{"formula": "A-La2O3", "case": "nearest-neighbor N(O)–F(O) pair, charge -2, at a 6-fold site of O and a 4-fold site of O, C1 symmetry, atom: the defect's N, with 4 La as neighbours", "xc": "r2SCAN meta-GGA", "highest local vibrational mode (LVM) frequency with only this atom allowed to move [cm^-1]": 529, "Einstein wavenumber along the intermediate principal axis (all other atoms fixed) [cm^-1]": 420, "ν̃_E (softest axis, all other atoms fixed) [cm^-1]": 359}
{"formula": "cubic GaAs", "case": "nearest-neighbor H(i)–O(As) pair, charge +2, Cs symmetry, atom: the defect's H, with 1 O as neighbours", "xc": "r2SCAN meta-GGA", "highest local vibrational mode (LVM) frequency with only this atom allowed to move [cm^-1]": 3496, "Einstein wavenumber along the intermediate principal axis (all other atoms fixed) [cm^-1]": 970, "ν̃_E (softest axis, all other atoms fixed) [cm^-1]": 481}
{"formula": "h-BN", "case": "nearest-neighbor C(N)–C(B) pair, at the measured lattice, charge -1, C2v symmetry, atom: one of the defect's two C, with 1 C and 2 N as neighbours", "xc": "HSE06 hybrid DFT", "highest local vibrational mode (LVM) frequency with only this atom allowed to move [cm^-1]": 1203}
{"formula": "wurtzite GaN", "sg": "P63mc, No. 186", "case": "nearest-neighbor F(i)–Sn(Ga) pair, charge 0, Cs symmetry, atom: the defect's F, with 2 Ga, 1 Sn and 6 N as neighbours", "xc": "r2SCAN meta-GGA", "highest local vibrational mode (LVM) frequency with only this atom allowed to move [cm^-1]": 531, "Einstein wavenumber along the intermediate principal axis (all other atoms fixed) [cm^-1]": 464, "ν̃_E (softest axis, all other atoms fixed) [cm^-1]": 408}
{"formula": "cubic Sc2O3", "sg": "Ia-3", "case": "Al on Sc's site, charge +1, C1 symmetry, atom: the defect's Al, with 5 O as neighbours", "xc": "RPBE at r²SCAN's lattice", "highest local vibrational mode (LVM) frequency with only this atom allowed to move [cm^-1]": 393}
{"formula": "ZrHfO4", "sg": "Pc, No. 7", "case": "S(O) defect, polar orthorhombic phase, Hf and Zr in alternate (001) planes, charge +2, at a 3-fold site of O, C1 symmetry, atom: the defect's S, with 1 O, 2 Hf and 2 Zr as neighbours", "xc": "HSE06 at r²SCAN's lattice", "highest local vibrational mode (LVM) frequency with only this atom allowed to move [cm^-1]": 524}
{"formula": "cubic GaP", "case": "nearest-neighbor O(P)–O(P) pair, charge -2, C1 symmetry, atom: the defect's O with the shorter distance to its nearest Ga, with 3 Ga as neighbours", "xc": "r2SCAN meta-GGA", "remark": "the cell may be too small", "highest local vibrational mode (LVM) frequency with only this atom allowed to move [cm^-1]": 577, "Einstein wavenumber along the intermediate principal axis (all other atoms fixed) [cm^-1]": 401, "ν̃_E (softest axis, all other atoms fixed) [cm^-1]": 229}
{"formula": "zinc-blende SiC", "case": "nearest-neighbor H(i)–B(Si) pair, 3C polytype, charge 0, C3v symmetry, atom: the defect's B, with 1 H and 3 C as neighbours", "xc": "r2SCAN meta-GGA", "highest local vibrational mode (LVM) frequency with only this atom allowed to move [cm^-1]": 719, "Einstein wavenumber along the intermediate principal axis (all other atoms fixed) [cm^-1]": 717, "ν̃_E (softest axis, all other atoms fixed) [cm^-1]": 616}